DFT results

Task: estimate the DFT (r2SCAN) result for CdHgZn2Se4 in Cm.
Answer: orientationally averaged effective hole mass (harmonic average) 0.228 m_e and highest Γ-point phonon frequency of the simulation cell 207.5 cm⁻¹

Task: estimate the DFT (r2SCAN) result for CaZnSi2N4 in I-4, no. 82.
Answer: orientationally averaged effective hole mass (harmonic average) 2.885 m_e

Task: estimate the DFT (PBEsol) result for Sr2As2O2TeSe2 in C2/m, no. 12.
Answer: orientationally averaged effective hole mass (harmonic average) 0.248 m_e, modulus of rigidity (Hill average) 22.79 GPa, isotropic Young's modulus in the Voigt–Reuss–Hill (VRH) scheme 55.14 GPa, highest Γ-point phonon frequency of the simulation cell 668.9 cm⁻¹, Poisson's ratio (Voigt–Reuss–Hill average) 0.210 and longitudinal wave velocity of the polycrystalline aggregate 3.481 km s⁻¹

Task: estimate the hybrid DFT (HSE06) result for CsSnCl3 in Pnma.
Answer: orientationally averaged effective hole mass (harmonic average) 3.201 m_e and highest Γ-point phonon frequency of the simulation cell 279.8 cm⁻¹

Task: estimate the optPBE-vdW result for Al3PAsSb in P3m1, no. 156.
Answer: orientationally averaged effective hole mass (harmonic average) 0.247 m_e

Task: estimate the DFT (LDA) result for AgAuIn2Te4 in Fmm2, no. 42.
Answer: orientationally averaged effective hole mass (harmonic average) 0.568 m_e

Task: estimate the DFT (PBEsol) result for ordered Hg0.2Zn0.8Te in P3m1, no. 156.
Answer: orientationally averaged effective hole mass (harmonic average) 0.170 m_e, modulus of rigidity (Hill average) 20.81 GPa, isotropic Young's modulus in the Voigt–Reuss–Hill (VRH) scheme 54.50 GPa, elastic tensor component C11 75.96 GPa and elastic tensor component C12 35.48 GPa

Task: estimate the optB88-vdW result for Ga2Si2O7 in C2/m, no. 12.
Answer: orientationally averaged effective hole mass (harmonic average) 1.605 m_e

Q: What does DFT (r2SCAN) give for ordered Mg0.5Hg0.5S in R-3m, no. 166?
A: The orientationally averaged effective hole mass (harmonic average) is 1.048 m_e.

Q: What does SCAN give for ordered Sc0.25Ga0.5Al0.25N in P3m1, no. 156?
A: The orientationally averaged effective hole mass (harmonic average) is 0.610 m_e.

Task: estimate the BEEF-vdW result for Cs4BeAs2 in R-3m, no. 166.
Answer: orientationally averaged effective hole mass (harmonic average) 1.372 m_e

Q: What does DFT (r2SCAN) give for KSr2InBr6 in R3, no. 146?
A: The orientationally averaged effective hole mass (harmonic average) is 5.462 m_e.